| Compound | Symmetry | System | Theory | Length of the most stretched B–N bond at 8.1% tensile strain [Å] | Length of the most stretched B–N bond at 8.4% tensile strain [Å] | Length of the most stretched B–N bond at 8.8% tensile strain [Å] | Length of the most stretched B–N bond at 10% tensile strain [Å] |
|---|---|---|---|---|---|---|---|
| GaN | P63mc | ordered alloy with B on 1 of 8 Ga sites, wurtzite structure, neutral Ga7BN8 cell of symmetry P3m1, in tension along [0001], other stresses relaxed | r2SCAN | 1.894 | 1.971 | 2.086 | 2.456 |